Computed values

A freestanding 1.24 nm (010) film of Si₂Ti (Fddd) (shortest axis a, longest axis c, slab of 18 atomic planes terminated by Si on both sides, cut 0.72 Å above the next Ti plane, top face carrying an ordered O layer at 4.9 atoms nm⁻², at 300 K with current in the [100] direction, resolved by projection onto atom-centred spheres) was studied in DFT (r2SCAN), where its layer-resolved ballistic conductance fraction (layer 6 from the top, Si plane) equals 1.4 %, its layer-resolved ballistic conductance fraction (layer 7 from the top, Si plane) equals 1.2 %, its layer-resolved ballistic conductance fraction (layer 8 from the top, Ti plane) equals 10.7 %, its layer-resolved ballistic conductance fraction (layer 9 from the top, Si plane) equals 1.2 %, its layer-resolved ballistic conductance fraction (layer 10 from the top, Si plane) equals 1.4 % and its layer-resolved ballistic conductance fraction (layer 11 from the top, Ti plane) equals 12.5 %.
A freestanding 1.1 nm (111) film of OsSi (Pm3̄m) (conduction along [101̄] at 300 K, decomposed by atomic-sphere projection, 13 layers of atoms, each face ending in silicon) was studied in DFT (r2SCAN), where its layer-resolved ballistic conductance fraction (layer 7 from the top, Si plane) equals 3.4 %.